DFT (r2SCAN) gives Se_Si at the (111) extrinsic stacking fault in carborundum (SiC) [F-43m] (in the q = 0 charge state) (remark: the charge may not stay on the guest) a Bader charge on Se at the site closest to the fault plane of 0.68 e, a nearest-neighbour distance of Se at the site closest to the fault plane of 1.986 Å, a Bader charge on Se in the bulk-like region far from the fault of 0.77 e, a shortest interatomic distance to Se at a site far from the fault of 1.942 Å and a relaxation volume Ω_rel in the bulk-like region distant from the fault of 2.3 Å³.